1. Si(100)-(2×1), with one H on each dimer atom, etch step (*Ge)2(*GeH)SiH + HCl(g) → (*Ge)(*GeH)SiHCl + *GeH (HCl breaking the Si-Ge back bond; Ge in place of three of the site's Si neighbours), 1.18 nm² cell: HSE06-D3(BJ)//r²SCAN+rVV10 (remark: not checked against measurements) pre-reaction adsorption energy, negative for a bound state -0.22 eV, reaction energy ΔE = E(product) − E(separated reactants), most favorable site found -0.09 eV
2. C2H2* → 2 CH* on N-precovered Rh(111) (4.0 N/nm²), 1.01 nm² surface supercell: optB88-vdW//rev-vdW-DF2 (remark: not checked against measurements) ΔrE for separately adsorbed species -0.08 eV
3. gas-phase dissociative ionization e⁻ + Al(SiMe3)Cl2 → AlCl2⁺ + SiMe3 + 2 e⁻: CCSD(T)//ωB97X-D3(BJ) (remark: not checked against measurements) thermochemical threshold at 0 K 10.95 eV
4. amorphous InGaZnO4, O atom (bonded to 2 In and 1 Zn; 2.88 Å from the defect) at interstitial H (charge -1; as H on metal; nearest metals Zn at 1.7 Å, Zn at 1.7 Å, Zn at 2.6 Å, Zn at 2.8 Å and Zn at 3.3 Å): r2SCAN (remark: such values missed their lab check; a learned potential made the glass; usually not the lowest form at this charge; includes a lasting rearrangement of the glass) oxygen-17 quadrupolar coupling C_Q 5.40 MHz, asymmetry parameter of the nuclear quadrupole interaction 0.19
5. (10-10)-oriented 180° domain wall in Ga0.833Y0.167N with the wurtzite structure, IDB*-type inversion domain wall (zigzag), one random occupation of a 216-site cell: LDA on r²SCAN+rVV10 geometries (remark: not checked against measurements) DW energy 244 mJ/m², mean barrier for uniform one-step translation of the domain wall without kinks or nuclei 465 mJ/m²
6. breakdown of BHOH already adsorbed on tungsten (110) into BH* and OH*: rev-vdW-DF2 (remark: this method missed its lab check) reaction barrier measured from the adsorbed reactant 0.96 eV
7. gas-phase addition MoO2(acac)2 + H2 → MoH(O)(acac)2(OH), acac: acetylacetonate: PW6B95-D3(BJ)//ωB97X-D3(BJ) (remark: not checked against measurements) 298 K activation enthalpy for the singlet channel measured from the separated-reactant asymptote 211.7 kJ/mol
8. otherwise clean Si(001)-2×1, with one P atom as the first atom's partner in its dimer, reaction H* + H* → H2(g) (recombinative desorption) at neighbouring atoms of two dimers in one row (Si-H and Si-H), 2.36 nm² cell: RPBE//r²SCAN+rVV10 (remark: not checked against measurements; a bare dimer is flat rather than buckled in some state) reaction energy to the separated products 1.73 eV, ΔEr to the adsorbed product state, prior to desorption 1.78 eV, desorption energy of the gaseous product -0.04 eV
9. LuNi2Ge2 (I4/mmm, No. 139), r²SCAN geometry: PBEsol + Boltzmann transport with a constant mean free path (remark: not checked against measurements) Δρ⊥/ρ0 (orbital, averaged over three axes, Bλ = 100 T·nm) 0.96 %, Δρ⊥/ρ0 (orbital, averaged over three axes, Bλ = 1000 T·nm) 22 %, longitudinal Lorentz-force magnetoresistance Δρ/ρ0 (three-axis mean, B × mean free path = 100 T nm) 0.49 %, longitudinal Lorentz-force magnetoresistance Δρ/ρ0 (three-axis mean, B × mean free path = 1000 T nm) 11 %
10. polar Pca2₁ phase of Hf0.5Zr0.5O2 with 3.12 cat.% Sr and compensating vacancies on 1.56% of O sites, ε_biax = -3%, (001) film, one Zr16Hf15SrO63 SQS, monodomain, axes: 1 long, 3 along P (P = 0 in fluorite): r²SCAN+rVV10 (remark: not checked against measurements) elastic modulus C11 459 GPa, elastic modulus C22 370 GPa, elastic modulus C33 411 GPa, elastic modulus C23 150 GPa, elastic modulus C13 148 GPa, elastic modulus C12 210 GPa
11. gaseous SnCl2(NiPr2), name: dichloro(diisopropylamido)tin: ωB97M-V//ωB97X-D3(BJ) (remark: not checked against measurements) adiabatic ionization potential (cation consists of loosely bound fragments) 5.62 eV
12. *Mo(NH)(CO)3 → *Mo(CO)3 + *NH on β-Mo2N(001) (Mo/N-terminated): r²SCAN+rVV10//rev-vdW-DF2 (remark: the same calculation in rev-vdW-DF2 missed its lab check) reaction barrier measured from the adsorbed reactant 0.69 eV
13. gas-phase dissociation ZrCl4(PMe3) → ZrCl4 + PMe3: r²SCAN-D4//ωB97X-D3(BJ) (remark: not checked against measurements) BDE at 0 K 1.01 eV
14. La7Pt3 (P6_3mc, No. 186), r²SCAN geometry: r2SCAN average Fermi velocity 2.15 ×10⁵ m/s
15. aqueous reaction Si(OH)3-NHSiH3 + OH⁻ (Si–N scission, SiN_x cluster model), with 3 extra explicit water molecules and 1 M etchant, via an associative route: PBE0-D3(BJ)/SMD//B3LYP-D4 (remark: this method missed its lab check; ωB97M-V's Si-N barriers are far below those from measured etch rates) ΔG‡(25 °C, largest rise from reactants or any earlier minimum) 59.8 kJ/mol, log₁₀(k_TST/s⁻¹) per bond (25 °C, [etchant] = 1 M) 2.3
16. Pca21-phase ZrO2 doped with 6.25% La and 3.12% Ce (cation-site basis) and containing 1.56% compensating O vacancies (O-site basis), fully relaxed, one Zr29La2CeO63 special quasirandom structure (SQS), single-domain, x_1 along the long axis and x_3 along P, with P referenced to fluorite: PBEsol (remark: not checked against measurements) piezoelectric modulus d33 -3.0 pm/V, piezoelectric modulus d31 -0.9 pm/V, piezoelectric modulus d32 -3.3 pm/V, piezoelectric modulus d15 -2.7 pm/V, piezoelectric modulus d24 10.6 pm/V, effective d33,f of a film clamped by its substrate, along c -4.41 pm/V
17. In-Ga-Zn oxide (amorphous, 5:1:3 metal atomic ratio), Ga atom (neighbours O at 1.82, 1.83 and 1.86 Å; nearest metal Zn at 2.84 Å; 1.65 Å from the defect) with the most spin in its sphere at an O vacancy (charge +1; the missing O was bonded to 1 In, 1 Ga and 1 Zn; nearest metals Ga at 1.6 Å, Zn at 1.7 Å, In at 2.3 Å, Zn at 3.4 Å and In at 3.5 Å): LAK on r²SCAN geometries (remark: a learned potential made the glass; it may ionize in a larger cell; this form is never the stable one in HSE06) s-orbital spin population in the atom's PAW sphere 0.062 electrons, np↑ − np↓ within the atomic PAW sphere 0.089 electrons, nd↑ − nd↓ in the atom's PAW sphere 0.012 electrons
18. SiHN(CH3)2 adsorbed on Si-terminated TaSi2(10-12): r²SCAN+rVV10//rev-vdW-DF2 (remark: the same calculation in rev-vdW-DF2 missed its lab check) formation energy relative to CH4(g), NH3(g), SiH4(g) and H2(g) 0.36 eV
19. vanadium disilicide (P6_222, No. 180), fluorine incorporated on the silicon sublattice: PBEsol + defect scattering theory (remark: not checked against measurements; only the initial slope, as a whole at.% may add far less; another form has nearly the same energy) average residual resistivity per at.% over crystal directions, dilute limit 59.9 μΩ cm per at.%
20. bimolecular surface reaction of MoO2Br2 and BH2 adsorbates to MoO2Br and BH2Br adsorbates on the (111) face of molybdenum: harmonic transition-state theory on r²SCAN+rVV10//rev-vdW-DF2 (remark: the same calculation in rev-vdW-DF2 missed its lab check on barriers; only an estimate, as no saddle converged; a reactant or product has no intact minimum) base-10 logarithm of the per-site forward rate constant in s⁻¹ at 200 °C and unit coverages -5.7, base-10 logarithm of the per-site forward rate constant in s⁻¹ at 300 °C and unit coverages -2.5, base-10 logarithm of the per-site forward rate constant in s⁻¹ at 400 °C and unit coverages -0.2
21. beta-silicon nitride (P6_3/m, No. 176), silicon–vacancy defect pair (Si_{N}–Vac_{N}), lowest-energy configuration for each charge state: r2SCAN (remark: not checked against measurements) lowest principal value of the defect elastic dipole, q = -2, Fermi energy at the valence-band maximum (expansion positive) -2.0 eV, middle eigenvalue of the elastic dipole tensor, charge state -2, EF at the valence band maximum (positive for lattice expansion) 20.0 eV, largest principal value of the elastic dipole tensor in charge state -2 with the Fermi level at the VBM (positive for lattice expansion) 35.3 eV
22. Ir(111) (clean surface), surface Ir atom (bonded to 9 Ir, and to C and B of the adsorbate; 0.2 Å above the adsorbate-free surface's top heavy atom) beside reacted BMe3 (split into C2H6B (on Ir) and CH3 (on Ir)), coverage 0.98 × 10¹⁴ cm⁻²: PBEsol ΔSCF on r²SCAN+rVV10 geometries (remark: its lab check passed, but had no case like this; other products may be lower) EB(Ir 4f7/2) (EF = 0, calibrated to one experimental line) 60.55 eV, Ir 4f7/2 chemical shift referenced to the substrate's own Ir 4f7/2 line -0.25 eV
23. interstitial H in a stack of amorphous Al2O3 between TiN(001) electrodes, 3.6 Å inside the electrode from interface 2, 8.6×10¹³ per cm²: PBEsol (remark: one site in one model; only its sign was checked against measurements) ΔSBH for electrons (positive = increase in effective work function) 0.02 eV
24. Sn silicate Sn-O bond cleavage by HCl (Sn(OH)3-OSi(OH)3 cluster, water as solvent), pathway with the new ligand coordinating to the metal first, 3 additional explicit waters, preformed etchant complex at 1 mol/L: r²SCAN-D4/SMD//B3LYP-D4 (remark: this method missed its lab check; includes the metal's uptake of water; the metal may hold too few waters; forms with a further bridge, which can be much lower, were left out) ΔG(separated reactants → product complex) at 25 °C -71.7 kJ/mol